First-principles data

crystal & symmetry & system & expt. & functional & remark & result \\
\hline
monoclinic SnGe$_3$Se$_2$Te$_2$(010) surface & Cm, No. 8 & 8.2 Å film & - & LDA & doubtful: it includes the strain energy of another functional's geometry & surface formation energy 0.37 J/m2 \\
monoclinic Pd$_4$SiGe$_3$ & Pm, No. 6 & - & - & PET-OMAD-S (machine-learned potential) & - & isotropic shear modulus μ (Hill approximation) 49.57 GPa; polycrystalline Young's modulus (Hill) 133.1 GPa; max. Γ phonon freq. (computed cell) 335.5 1/cm; energy relative to the composition-weighted average of PdGe and PdSi in their Pnma forms 3.651 meV per atom; Hill-averaged Poisson ratio 0.343; aggregate compressional wave velocity V$_P$ 4.796 km/s \\
tetragonal PbAgLaSb & P4/nmm, No. 129 & gold substituting for silver (AuAg), 1 in 8 & - & WC & doubtful: it includes the strain energy of another functional's geometry & substitution energy E$_{sub}$ -0.40 eV \\
rhombohedral ZnCaPI & R3m, No. 160 & neutral calcium-on-zinc antisite (CaZn), 28-atom cell & - & PBE & - & mean outward displacement of first-shell atoms from the defect site 0.049 Å; greatest distance moved by any host atom 0.137 Å \\
monoclinic MnCdSe$_2$ & C2/m, No. 12 & - & - & PBEsol & - & a-axis length 6.768 Å; unit-cell edge length b 3.870 Å; c 6.344 Å \\
rhombohedral Tl$_2$O & R-3m, No. 166 & atomically thin sheet, 1 layer & - & r2SCAN+rVV10 & - & average nearest-neighbour interatomic distance 2.523 Å; z$_{max}$ − z$_{min}$ of the atomic positions 3.048 Å; a-axis length 3.482 Å \\
ilmenite-type SnZnO$_3$ & - & - & - & PBEsol & - & volume per atom 11.4 Å³ per atom \\
rhombohedral BiSbTe$_3$ & R3m, No. 160 & atomically thin sheet, 3 layers & - & HSEsol & doubtful & CBM depth below vacuum 4.67 eV \\
trigonal Mg$_6$S$_5$Se & P3m1, No. 156 & neutral native magnesium interstitial ($\mathrm{Mg_{i}}$), 36-atom cell & - & HSE06@PBE & - & theoretical maximum bandgap in the neighbourhood of the Fermi energy 2.709 eV; theoretical HOMO-LUMO energy gap ΔE$_{HL}$ 1.278 eV \\
Bi3SbTe6 & Pm & sheet, 2 layers & - & HSE06 & - & valence band maximum below the vacuum level 5.11 eV \\
BaCoNiAs2 & I-4m2 & (100) surface, 8.1 Å film & - & PBEsol & - & net magnetic moment μ 0.00 μB/atom \\
rock-salt BaSe & - & - & band gap 3.42 eV (NaCl structure, 2 K, indirect, X-Gamma) & PBE+rVV10L & - & theoretical energy band gap 1.79 eV \\